Relaxed structures from a DFT study of interstitial H in amorphous In-Sn-Zn oxide (In:Sn:Zn = 3:1:2)

They can include metastable forms and reference structures, such as a clean host or a free molecule. Learned potentials proposed many of the starting structures, and made any amorphous part.

A periodic cell (HIn30O85Sn10Zn20, charge +1), relaxed in r2SCAN:
146
Lattice="12.2868 0 0 0 12.2868 0 0 0 12.2868" pbc="T T T"
Zn 7.101 1.662 0.03
O 3.575 3.788 0.133
In 6.909 7.96 0.175
O 10.465 8.19 0.214
O 8.749 0.795 0.297
O 3.724 9.462 0.36
In 2.205 11.283 0.492
O 4.249 12.222 0.452
O 1.791 1.276 0.606
O 10.313 4.886 0.692
Zn 3.707 1.804 0.879
O 7.073 3.363 0.878
O 7.891 6.304 0.913
O 7.091 9.896 0.936
Zn 11.025 10.1 1.109
Zn 5.233 10.671 1.149
Zn 9.748 6.79 1.369
O 1.43 7.833 1.449
Sn 3.56 7.673 1.452
O 10.972 2.079 1.66
Zn 4.248 4.527 1.722
O 5.565 7.617 1.719
O 9.462 11.022 1.779
Zn 0.753 2.178 1.931
O 4.668 2.554 2.404
Sn 10.676 3.98 2.444
In 9.337 0.802 2.45
O 0.472 4.202 2.481
O 1.676 11.086 2.485
Zn 1.185 6.024 2.563
O 3.182 5.96 2.572
O 7.24 1.152 2.735
O 11.658 9.342 2.716
Sn 6.737 3.154 2.857
In 7.899 9.916 2.862
O 5.712 4.939 2.977
O 8.634 7.979 2.97
O 8.695 3.731 3.145
In 6.944 6.62 3.067
O 5.789 10.6 3.098
O 10.352 5.964 3.17
O 3.285 8.646 3.186
Sn 1.325 9.162 3.169
O 1.61 1.808 3.691
In 10.745 7.878 3.851
O 0.646 7.308 4.03
Zn 4.8 9.26 4.145
In 6.211 0.092 4.204
In 3.808 2.379 4.318
O 10.012 0.866 4.408
O 10.996 3.586 4.425
In 1.762 12.121 4.417
O 4.046 0.334 4.573
O 2.867 4.16 4.648
In 4.086 5.897 4.589
O 5.581 7.435 4.603
O 8.112 11.052 4.561
In 0.821 3.551 4.741
O 6.041 2.761 4.816
O 1.764 10.04 4.927
In 9.424 4.918 4.957
O 7.428 5.477 5.051
In 10.167 11.274 5.223
O 11.011 9.305 5.303
Zn 10.301 2.186 5.843
O 8.196 8.47 5.828
O 12.168 11.811 5.757
Zn 1.106 7.017 5.9
O 4.977 9.905 5.966
O 0.409 5.181 6.2
O 6.265 12.203 6.248
H 11.74 5.469 6.253
O 3.014 6.865 6.292
O 0.012 2.482 6.418
Sn 6.747 3.913 6.401
O 10.218 6.249 6.382
In 6.819 7.057 6.371
O 2.204 0.526 6.512
O 8.81 3.5 6.498
O 5.097 5.252 6.502
In 7.243 10.245 6.464
In 4.023 11.714 6.64
In 0.646 9.984 6.679
In 10.059 8.428 6.931
O 9.528 10.587 7.103
O 0.138 8.056 7.262
Sn 0.318 0.687 7.4
O 2.711 3.566 7.406
In 4.099 8.646 7.404
O 2.637 10.116 7.533
O 10.59 1.064 7.79
Sn 3.405 5.385 7.81
Zn 6.491 0.835 7.926
O 6.044 2.798 7.864
O 7.327 5.547 7.889
O 6.289 8.496 7.89
In 0.646 3.85 8.015
In 9.424 5.575 8.281
O 4.538 0.444 8.419
Zn 3.32 2.007 8.354
O 7.269 11.046 8.449
O 0.253 11.202 8.535
O 9.207 7.685 8.616
In 9.267 11.884 8.691
O 1.116 1.853 8.829
O 10.979 4.218 8.793
O 4.138 7.067 8.752
O 1.605 5.645 8.87
O 8.216 1.423 8.964
Zn 9.912 2.497 9.008
Zn 0.734 7.437 9.025
Zn 2.037 10.487 9.347
In 5.931 5.988 9.493
O 4.491 9.942 9.518
Zn 7.026 2.813 9.575
Sn 6.5 9.625 9.636
O 4.166 4.724 9.684
O 11.605 8.495 9.991
O 1.843 8.667 10.166
O 3.326 1.936 10.371
In 4.576 0.005 10.545
O 6.876 4.476 10.538
Sn 9.809 7.98 10.518
O 9.841 11.043 10.493
Zn 11.798 11.143 10.486
O 9.562 5.948 10.554
O 5.899 7.764 10.662
In 3.794 8.319 10.694
O 2.31 11.817 10.71
Sn 1.398 1.558 10.852
O 5.916 1.744 10.884
Zn 4.722 3.286 10.912
O 8.126 8.988 10.905
O 11.857 0.767 11.034
O 9.737 3.136 10.95
O 0.848 3.523 11.012
In 11.332 4.663 11.03
O 6.399 11.149 11.021
In 2.331 5.08 11.091
O 0.488 6.155 11.406
In 0.445 8.202 11.849
Zn 10.437 1.617 11.955
In 8.359 4.576 12.004
O 3.462 6.679 11.963
In 8.347 11.073 11.968
O 0.254 10.328 12.186

A periodic cell (HIn30O85Sn10Zn20, charge +1), relaxed in HSE06:
146
Lattice="12.2868 0 0 0 12.2868 0 0 0 12.2868" pbc="T T T"
Zn 7.107 1.68 0.023
O 3.569 3.8 0.133
In 6.906 7.968 0.168
O 10.459 8.185 0.211
O 8.735 0.776 0.305
O 3.723 9.454 0.356
O 4.246 12.22 0.445
In 2.203 11.29 0.488
O 1.785 1.286 0.602
O 10.309 4.873 0.701
Zn 3.7 1.807 0.879
O 7.112 3.36 0.893
O 7.886 6.317 0.88
O 7.097 9.899 0.921
Zn 11.022 10.077 1.103
Zn 5.221 10.657 1.149
Zn 9.733 6.78 1.364
O 1.442 7.842 1.445
Sn 3.56 7.679 1.455
O 10.95 2.084 1.683
Zn 4.256 4.536 1.723
O 5.562 7.621 1.707
O 9.462 11.018 1.778
Zn 0.735 2.168 1.942
O 4.68 2.561 2.396
In 9.331 0.783 2.454
Sn 10.67 3.987 2.455
O 0.46 4.202 2.497
O 1.684 11.089 2.478
Zn 1.198 6.026 2.57
O 3.197 5.973 2.587
O 11.674 9.334 2.709
O 7.255 1.169 2.782
In 7.904 9.917 2.846
Sn 6.755 3.165 2.865
O 5.74 4.941 2.958
O 8.607 7.978 2.97
In 6.924 6.637 3.068
O 5.798 10.591 3.097
O 8.7 3.756 3.157
O 10.353 5.977 3.172
O 3.284 8.67 3.17
Sn 1.332 9.171 3.158
O 1.603 1.799 3.698
In 10.765 7.877 3.832
O 0.657 7.323 4.024
In 6.214 0.07 4.201
Zn 4.798 9.252 4.157
In 3.827 2.38 4.298
O 10.014 0.84 4.403
O 10.995 3.597 4.429
In 1.761 12.123 4.42
O 4.056 0.348 4.581
O 2.87 4.14 4.643
In 4.079 5.881 4.614
O 5.564 7.417 4.608
O 8.11 11.03 4.554
In 0.82 3.537 4.745
O 6.034 2.8 4.808
O 1.738 10.054 4.912
In 9.417 4.927 4.96
O 7.426 5.488 5.061
In 10.16 11.263 5.23
O 10.967 9.292 5.283
Zn 10.296 2.187 5.822
O 12.156 11.8 5.775
Zn 1.104 7.015 5.9
O 8.169 8.468 5.853
O 4.971 9.902 5.982
O 0.406 5.173 6.195
H 11.743 5.453 6.244
O 6.266 12.191 6.237
O 3.011 6.843 6.301
O 0.016 2.476 6.422
Sn 6.75 3.926 6.391
O 10.215 6.242 6.385
In 6.803 7.051 6.375
O 2.193 0.498 6.51
O 8.795 3.497 6.466
O 5.098 5.25 6.516
In 7.24 10.243 6.462
In 4.023 11.713 6.64
In 0.662 10 6.685
In 10.04 8.424 6.912
O 9.528 10.586 7.1
O 0.144 8.084 7.246
Sn 0.312 0.684 7.403
O 2.705 3.583 7.426
In 4.113 8.661 7.442
O 2.645 10.113 7.53
O 10.599 1.052 7.806
O 6.063 2.804 7.843
Sn 3.401 5.393 7.822
Zn 6.487 0.845 7.904
O 7.338 5.555 7.894
O 6.288 8.481 7.899
In 0.644 3.853 8.014
In 9.434 5.587 8.281
O 4.533 0.441 8.418
Zn 3.295 2 8.359
O 7.273 11.02 8.44
O 0.271 11.211 8.541
O 9.251 7.681 8.618
O 4.145 7.062 8.749
In 9.254 11.881 8.68
O 1.116 1.849 8.826
O 10.979 4.223 8.791
O 1.602 5.649 8.871
O 8.216 1.417 8.956
Zn 9.927 2.486 9.02
Zn 0.74 7.455 9.008
Zn 2.044 10.486 9.353
In 5.937 5.984 9.491
O 4.497 9.904 9.507
Zn 7.022 2.816 9.561
Sn 6.5 9.614 9.629
O 4.169 4.74 9.686
O 11.61 8.465 10.013
O 1.854 8.661 10.173
O 3.318 1.933 10.374
In 4.579 0.024 10.55
O 6.892 4.482 10.531
Sn 9.814 7.968 10.524
O 9.829 11.073 10.489
Zn 11.79 11.167 10.498
O 9.578 5.948 10.553
O 5.903 7.756 10.661
In 3.799 8.309 10.702
O 2.316 11.824 10.717
Sn 1.397 1.566 10.853
O 5.909 1.757 10.885
Zn 4.707 3.296 10.908
O 8.131 8.98 10.884
O 9.747 3.14 10.955
O 0.851 3.528 10.999
In 11.335 4.665 11.036
O 6.391 11.14 10.998
O 11.866 0.785 11.051
In 2.325 5.086 11.099
O 0.491 6.142 11.439
In 0.457 8.195 11.845
In 8.332 11.073 11.946
Zn 10.426 1.621 11.973
In 8.362 4.584 11.999
O 3.453 6.685 11.972
O 0.259 10.32 12.18

A periodic cell (HIn30O85Sn10Zn20, charge +1), relaxed in r2SCAN:
146
Lattice="12.2868 0 0 0 12.2868 0 0 0 12.2868" pbc="T T T"
In 7.048 7.935 0.117
O 10.383 8.128 0.126
O 0.178 10.511 0.057
O 3.79 3.752 0.325
O 3.654 9.443 0.277
Zn 7.104 1.359 0.423
In 2.184 11.34 0.489
O 4.254 12.142 0.522
O 8.813 0.526 0.587
O 1.891 1.306 0.609
O 10.402 4.867 0.586
O 7.007 3.292 0.859
Zn 3.791 1.732 0.961
O 7.902 6.25 0.974
O 7.554 9.802 0.967
Zn 5.266 10.504 1.063
Zn 9.762 6.837 1.391
Sn 3.54 7.645 1.35
O 1.395 7.745 1.401
O 5.566 7.702 1.583
O 11.036 2.045 1.696
Zn 11.517 10.741 1.762
Zn 0.813 2.159 1.932
Zn 3.955 4.384 2.108
Sn 10.806 3.981 2.337
O 0.575 4.201 2.437
O 4.661 2.468 2.549
O 1.297 11.089 2.473
Zn 1.174 6.036 2.581
O 3.169 6.073 2.614
O 11.65 9.004 2.608
In 9.326 1.064 2.699
O 7.126 1.155 2.666
O 9.956 11.257 2.773
Sn 6.676 3.174 2.914
In 8.106 9.931 2.929
O 8.729 3.517 3.03
O 5.693 4.944 2.957
O 10.385 5.907 3.025
In 6.886 6.661 2.991
O 3.276 8.796 3.018
O 5.838 10.502 2.963
O 8.651 7.937 3.111
Sn 1.292 9.054 3.213
O 1.609 1.797 3.714
In 10.771 7.71 4.031
In 6.122 0.003 4.113
O 0.69 7.242 4.121
Zn 4.78 9.278 4.117
O 11.027 3.593 4.332
O 2.978 4.13 4.387
In 1.671 12.104 4.438
In 3.785 2.278 4.491
O 5.546 7.461 4.508
O 4.005 0.223 4.552
In 4.056 5.93 4.613
O 7.938 11.096 4.596
O 9.669 1.029 4.727
In 0.853 3.609 4.726
In 9.424 4.89 4.771
O 6.073 2.778 4.901
O 1.756 10.006 4.925
O 7.428 5.448 4.979
In 10.154 11.339 5.054
O 11.037 9.335 5.33
O 12.134 11.827 5.737
O 10.144 6.509 5.943
Zn 10.338 2.27 5.987
O 7.991 8.543 6.014
O 4.972 9.867 6.026
Zn 0.926 6.903 6.054
O 0.68 5.054 6.217
O 3.001 6.899 6.223
O 6.112 12.265 6.241
In 6.699 7.02 6.304
O 0.016 2.428 6.354
Sn 6.762 3.977 6.435
In 7.147 10.372 6.435
O 2.183 0.564 6.458
O 8.91 3.675 6.534
O 5.135 5.36 6.489
In 0.602 9.976 6.673
In 3.966 11.767 6.743
In 9.91 8.542 6.88
O 9.438 10.675 6.975
O 2.908 3.569 7.305
Sn 0.325 0.707 7.413
In 3.927 8.657 7.388
O 0.22 8.081 7.481
O 2.586 10.252 7.558
Zn 6.458 0.949 7.821
O 10.578 1.091 7.833
Sn 3.349 5.476 7.775
O 7.443 5.506 7.817
O 5.962 2.893 7.924
In 0.71 3.805 7.894
In 9.583 5.446 7.876
O 5.976 7.933 8.127
O 4.598 0.539 8.55
Zn 3.884 2.436 8.519
O 9.597 7.437 8.524
O 7.216 10.809 8.5
O 0.222 11.25 8.526
In 9.187 11.91 8.572
O 10.989 4.171 8.743
O 8.095 1.425 8.825
O 3.202 7.334 8.773
O 0.932 1.935 8.887
Zn 9.934 2.434 9.091
O 1.645 5.331 9.057
Zn 1.018 7.271 9.14
H 11.648 9.142 9.226
O 4.392 4.973 9.445
In 6.175 6.011 9.441
Zn 1.956 10.6 9.39
O 4.43 9.884 9.492
Sn 6.392 9.403 9.641
Zn 6.928 2.666 9.71
O 11.082 9.366 9.978
O 3.215 2.526 10.361
O 1.557 8.869 10.369
O 9.273 5.784 10.517
Sn 9.949 7.689 10.472
O 9.729 11.706 10.526
O 11.912 6.766 10.596
Zn 11.677 11.264 10.56
In 4.645 12.2 10.601
O 6.793 4.374 10.653
In 3.584 8.277 10.655
O 8.179 8.846 10.701
O 2.433 11.995 10.682
O 5.784 7.675 10.751
Sn 1.428 1.712 10.851
In 2.748 4.66 10.928
In 11.305 4.677 10.874
O 9.719 2.995 10.968
O 11.975 0.807 11.178
O 5.96 1.598 11.162
O 6.274 10.857 11.182
O 0.83 3.689 11.315
Zn 5.463 3.493 11.802
In 8.329 10.971 11.76
O 3.235 6.59 11.884
Zn 10.362 1.433 11.975
In 8.425 4.505 12.028
In 0.229 8.39 12.019

A periodic cell (HIn30O85Sn10Zn20, charge +1), relaxed in HSE06:
146
Lattice="12.2868 0 0 0 12.2868 0 0 0 12.2868" pbc="T T T"
In 7.038 7.946 0.118
O 10.409 8.119 0.124
O 0.186 10.505 0.06
O 3.812 3.768 0.293
O 3.651 9.429 0.286
Zn 7.126 1.383 0.398
In 2.163 11.364 0.481
O 4.233 12.141 0.509
O 8.811 0.515 0.578
O 1.876 1.325 0.6
O 10.396 4.85 0.601
Zn 3.782 1.749 0.927
O 7.032 3.297 0.858
O 7.9 6.271 0.96
O 7.562 9.803 0.96
Zn 5.208 10.503 1.101
Zn 9.757 6.84 1.393
Sn 3.532 7.644 1.355
O 1.396 7.747 1.403
O 5.557 7.695 1.577
O 11.01 2.054 1.716
Zn 11.526 10.719 1.772
Zn 0.802 2.172 1.938
Zn 4.021 4.424 2.055
Sn 10.79 3.987 2.356
O 4.677 2.488 2.514
O 0.553 4.2 2.454
O 1.308 11.087 2.471
Zn 1.184 6.033 2.591
O 3.182 6.067 2.619
O 11.664 9.002 2.639
In 9.328 1.03 2.694
O 7.143 1.165 2.696
O 9.948 11.24 2.772
Sn 6.699 3.177 2.914
O 5.731 4.943 2.94
In 8.107 9.928 2.919
O 8.725 3.557 3.041
O 10.39 5.921 3.032
In 6.877 6.675 2.987
O 3.27 8.79 3.019
O 5.83 10.504 2.973
O 8.629 7.941 3.119
Sn 1.3 9.056 3.216
O 1.603 1.792 3.718
In 10.79 7.705 4.046
O 0.704 7.249 4.125
Zn 4.776 9.263 4.128
In 6.125 12.284 4.114
O 11.017 3.609 4.343
In 3.796 2.286 4.427
O 2.972 4.12 4.424
In 1.657 12.108 4.447
O 5.529 7.436 4.509
O 4.015 0.251 4.554
In 4.048 5.909 4.631
O 7.929 11.077 4.59
O 9.69 1.009 4.707
In 0.844 3.597 4.738
In 9.41 4.904 4.77
O 6.079 2.806 4.886
O 1.735 10.019 4.916
O 7.423 5.457 4.994
In 10.147 11.326 5.062
O 11.007 9.321 5.346
O 12.122 11.813 5.744
O 10.126 6.513 5.942
Zn 10.334 2.271 5.967
O 7.954 8.538 6.038
O 4.961 9.858 6.037
Zn 0.947 6.886 6.059
O 0.666 5.039 6.217
O 3.018 6.875 6.245
O 6.104 12.253 6.233
In 6.678 7.011 6.307
O 0.015 2.418 6.358
Sn 6.767 3.988 6.427
In 7.13 10.37 6.43
O 2.165 0.528 6.462
O 8.9 3.685 6.521
O 5.141 5.353 6.501
In 0.614 9.978 6.679
In 3.959 11.766 6.738
In 9.862 8.545 6.875
O 9.418 10.678 6.97
O 2.899 3.583 7.336
Sn 0.312 0.701 7.412
In 3.933 8.658 7.417
O 0.272 8.09 7.473
O 2.601 10.249 7.556
Zn 6.446 0.961 7.8
O 10.574 1.078 7.833
Sn 3.358 5.473 7.793
O 7.452 5.512 7.822
O 5.976 2.899 7.905
In 0.712 3.807 7.895
In 9.59 5.455 7.86
O 5.976 7.921 8.135
O 4.593 0.533 8.548
Zn 3.868 2.427 8.526
O 9.659 7.434 8.525
O 7.218 10.773 8.487
O 0.235 11.251 8.519
In 9.169 11.911 8.562
O 10.983 4.185 8.737
O 8.088 1.414 8.813
O 3.225 7.325 8.784
O 0.908 1.933 8.883
Zn 9.947 2.435 9.085
O 1.653 5.333 9.056
Zn 1.024 7.275 9.144
H 11.646 9.14 9.224
In 6.176 6.012 9.434
Zn 1.961 10.597 9.392
O 4.399 4.978 9.456
O 4.438 9.859 9.501
Sn 6.395 9.392 9.64
Zn 6.931 2.67 9.694
O 11.103 9.353 9.992
O 3.181 2.53 10.36
O 1.577 8.863 10.379
O 9.301 5.798 10.537
Sn 9.963 7.693 10.478
O 9.709 11.672 10.504
O 6.82 4.386 10.641
O 11.922 6.767 10.606
Zn 11.66 11.266 10.568
In 4.648 12.195 10.6
O 5.798 7.67 10.748
In 3.594 8.264 10.666
O 8.181 8.83 10.698
O 2.435 12.002 10.684
Sn 1.407 1.72 10.843
In 2.74 4.659 10.92
In 11.298 4.691 10.874
O 9.721 3.006 10.963
O 11.969 0.81 11.186
O 5.952 1.605 11.155
O 6.284 10.862 11.151
O 0.818 3.697 11.296
In 8.316 10.966 11.748
Zn 5.492 3.509 11.788
O 3.236 6.59 11.895
Zn 10.366 1.464 11.994
In 8.434 4.525 12.026
In 0.244 8.389 12.012

A periodic cell (HIn30O85Sn10Zn20, charge +1), relaxed in r2SCAN:
146
Lattice="12.2868 0 0 0 12.2868 0 0 0 12.2868" pbc="T T T"
O 0.184 10.468 0.039
In 7.05 7.969 0.08
O 10.372 8.119 0.11
O 3.648 9.434 0.228
O 3.772 3.764 0.292
Zn 7.1 1.377 0.467
In 2.181 11.31 0.503
O 4.216 12.181 0.529
O 8.807 0.533 0.602
O 1.838 1.295 0.629
O 10.39 4.873 0.589
O 7.008 3.318 0.869
O 7.89 6.272 0.924
Zn 3.723 1.762 0.972
O 7.564 9.817 0.952
Zn 5.29 10.548 0.979
O 1.397 7.715 1.349
Sn 3.536 7.659 1.319
Zn 9.738 6.86 1.401
O 5.561 7.709 1.545
O 11.009 2.054 1.715
Zn 11.494 10.716 1.745
Zn 0.767 2.14 1.96
Zn 3.994 4.424 2.064
Sn 10.772 3.989 2.357
O 0.546 4.202 2.438
O 4.643 2.52 2.525
O 1.267 11.084 2.461
Zn 1.17 6.028 2.56
O 3.17 6.081 2.593
O 11.64 8.968 2.564
In 9.315 1.055 2.72
O 7.11 1.166 2.674
O 9.951 11.254 2.782
Sn 6.678 3.19 2.92
In 8.081 9.937 2.935
O 5.829 10.53 2.908
O 5.705 4.968 2.95
O 10.355 5.907 3.039
In 6.875 6.687 2.964
O 8.646 7.936 3.033
O 3.252 8.8 2.982
O 8.725 3.525 3.058
Sn 1.271 9.05 3.196
O 1.598 1.808 3.726
In 10.75 7.716 4.019
O 0.688 7.235 4.102
Zn 4.761 9.311 4.057
In 6.118 12.275 4.138
O 11.017 3.598 4.36
O 2.964 4.163 4.43
In 1.662 12.108 4.434
O 3.993 0.264 4.541
In 3.791 2.312 4.471
O 5.537 7.479 4.506
In 4.03 5.975 4.61
O 7.914 11.084 4.616
In 0.847 3.617 4.74
O 9.639 1.035 4.754
In 9.428 4.899 4.82
O 6.062 2.796 4.891
O 1.734 10.01 4.895
O 7.425 5.447 4.999
In 10.116 11.334 5.079
O 11.05 9.348 5.293
O 12.109 11.836 5.738
O 8.079 8.55 5.799
O 4.898 9.926 5.915
Zn 10.348 2.275 5.998
O 10.153 6.501 5.974
Zn 0.91 6.909 6.04
O 0.703 5.061 6.233
O 2.971 6.933 6.285
In 6.767 7.066 6.278
O 6.113 12.244 6.251
O 0.026 2.439 6.372
Sn 6.741 3.988 6.436
O 2.163 0.501 6.468
O 5.108 5.343 6.455
In 7.108 10.287 6.484
O 8.886 3.723 6.61
In 0.601 9.985 6.652
In 3.968 11.766 6.732
In 9.922 8.527 6.84
O 9.431 10.638 7.008
O 2.864 3.512 7.335
Sn 0.331 0.706 7.421
O 0.144 8.089 7.445
In 4.031 8.659 7.371
O 2.581 10.153 7.54
Sn 3.379 5.408 7.723
O 10.595 1.1 7.827
O 6.246 8.467 7.839
Zn 6.48 0.875 7.874
O 5.981 2.868 7.907
In 0.706 3.827 7.916
O 7.322 5.599 7.86
In 9.492 5.462 7.984
O 4.591 0.532 8.539
O 9.582 7.483 8.523
O 7.2 11.024 8.524
O 0.23 11.236 8.528
Zn 3.934 2.481 8.591
In 9.2 11.939 8.566
O 4.068 7.067 8.747
O 8.143 1.486 8.82
O 10.998 4.196 8.751
O 0.938 1.943 8.9
O 1.705 5.498 8.99
Zn 9.934 2.459 9.074
Zn 0.789 7.243 9.1
H 11.593 9.206 9.185
O 4.407 9.833 9.43
Zn 1.978 10.53 9.365
O 4.31 4.599 9.458
In 5.951 5.949 9.461
Sn 6.404 9.529 9.613
Zn 6.953 2.695 9.691
O 11.144 9.336 10.032
O 1.616 8.702 10.238
O 3.312 2.189 10.473
O 9.264 5.778 10.461
Sn 9.903 7.709 10.472
O 9.733 11.717 10.526
In 4.541 0.11 10.63
O 11.866 6.729 10.605
In 3.646 8.242 10.601
Zn 11.678 11.267 10.565
O 6.771 4.397 10.651
O 5.864 7.707 10.663
O 8.19 8.944 10.678
O 2.356 11.888 10.702
Sn 1.418 1.648 10.856
In 2.743 4.682 10.933
In 11.287 4.651 10.893
O 9.725 3.013 10.972
O 11.945 0.811 11.187
O 6.029 1.624 11.164
O 0.883 3.69 11.197
O 6.205 10.908 11.203
In 8.298 11.014 11.745
Zn 5.46 3.467 11.796
O 3.317 6.574 11.843
Zn 10.329 1.431 11.974
In 8.407 4.53 12.011
In 0.23 8.368 11.968

A periodic cell (HIn30O85Sn10Zn20, charge +1), relaxed in HSE06:
146
Lattice="12.2868 0 0 0 12.2868 0 0 0 12.2868" pbc="T T T"
O 0.186 10.457 0.042
In 7.04 7.977 0.079
O 10.396 8.11 0.106
O 3.645 9.425 0.243
O 3.788 3.782 0.256
Zn 7.128 1.405 0.439
In 2.162 11.329 0.497
O 4.195 12.184 0.51
O 8.806 0.519 0.59
O 1.821 1.313 0.62
O 10.387 4.853 0.599
Zn 3.713 1.782 0.935
O 7.029 3.326 0.865
O 7.891 6.293 0.909
O 7.581 9.812 0.944
Zn 5.253 10.554 0.988
Sn 3.528 7.662 1.331
Zn 9.729 6.874 1.41
O 1.399 7.72 1.355
O 5.552 7.701 1.537
O 10.982 2.064 1.734
Zn 11.502 10.69 1.755
Zn 0.756 2.153 1.965
Zn 4.057 4.46 2.01
Sn 10.757 3.997 2.374
O 4.658 2.538 2.49
O 0.525 4.202 2.454
O 1.281 11.077 2.459
Zn 1.181 6.025 2.572
O 3.185 6.074 2.597
O 11.655 8.962 2.599
In 9.319 1.018 2.712
O 7.131 1.18 2.7
O 9.946 11.235 2.78
Sn 6.699 3.195 2.917
O 5.742 4.969 2.93
In 8.082 9.933 2.924
O 5.825 10.531 2.907
O 10.365 5.923 3.043
In 6.862 6.703 2.96
O 8.621 7.936 3.046
O 3.247 8.792 2.991
O 8.719 3.578 3.069
Sn 1.28 9.051 3.202
O 1.591 1.802 3.729
In 10.779 7.705 4.042
O 0.706 7.241 4.111
Zn 4.763 9.302 4.066
In 6.123 12.268 4.131
In 3.802 2.319 4.41
O 11.006 3.615 4.369
In 1.648 12.112 4.443
O 4.006 0.287 4.541
O 2.961 4.15 4.467
O 5.52 7.455 4.507
In 4.022 5.954 4.628
O 7.909 11.068 4.605
O 9.663 1.016 4.732
In 0.839 3.605 4.751
In 9.412 4.913 4.817
O 6.066 2.827 4.875
O 1.713 10.024 4.89
O 7.416 5.457 5.02
In 10.113 11.322 5.086
O 11.021 9.333 5.313
O 12.101 11.823 5.745
O 8.04 8.551 5.831
O 4.896 9.918 5.932
Zn 10.348 2.272 5.977
O 10.133 6.509 5.969
Zn 0.933 6.892 6.051
O 0.687 5.044 6.233
O 6.11 12.236 6.237
O 2.989 6.909 6.302
In 6.743 7.06 6.285
O 0.028 2.426 6.375
Sn 6.741 4 6.429
O 2.151 0.468 6.469
O 5.109 5.339 6.474
In 7.092 10.291 6.478
O 8.875 3.736 6.6
In 0.612 9.985 6.659
In 3.964 11.763 6.725
In 9.876 8.532 6.84
O 9.418 10.643 7.003
Sn 0.323 0.698 7.419
O 2.856 3.529 7.374
O 0.193 8.095 7.441
In 4.033 8.657 7.397
O 2.597 10.15 7.538
Sn 3.386 5.408 7.747
Zn 6.469 0.89 7.849
O 10.594 1.088 7.827
O 5.99 2.877 7.891
In 0.706 3.825 7.916
O 7.327 5.606 7.867
O 6.223 8.436 7.859
In 9.498 5.468 7.966
O 4.591 0.523 8.531
O 9.636 7.472 8.524
O 7.201 10.986 8.511
O 0.241 11.235 8.517
Zn 3.925 2.473 8.597
In 9.184 11.939 8.556
O 10.994 4.207 8.746
O 8.137 1.475 8.805
O 4.058 7.064 8.762
O 0.925 1.938 8.895
O 1.71 5.498 8.991
Zn 9.946 2.454 9.07
Zn 0.796 7.248 9.108
H 11.583 9.207 9.18
O 4.411 9.81 9.443
Zn 1.979 10.524 9.364
O 4.315 4.612 9.485
In 5.956 5.956 9.457
Sn 6.4 9.517 9.612
Zn 6.96 2.703 9.675
O 11.153 9.325 10.034
O 1.629 8.699 10.255
O 3.304 2.152 10.474
O 9.288 5.79 10.476
Sn 9.915 7.71 10.477
O 9.714 11.684 10.503
In 4.529 0.125 10.625
O 6.796 4.411 10.637
O 11.877 6.729 10.616
In 3.652 8.24 10.619
Zn 11.661 11.266 10.577
O 5.866 7.7 10.666
O 8.187 8.922 10.672
O 2.346 11.886 10.706
Sn 1.406 1.651 10.846
In 2.732 4.709 10.931
In 11.283 4.661 10.89
O 9.731 3.022 10.966
O 11.94 0.816 11.189
O 6.027 1.632 11.151
O 0.886 3.697 11.174
O 6.211 10.904 11.187
In 8.286 11.006 11.73
Zn 5.481 3.482 11.768
O 3.305 6.585 11.859
Zn 10.336 1.461 11.993
In 8.416 4.553 12.01
In 0.244 8.364 11.967
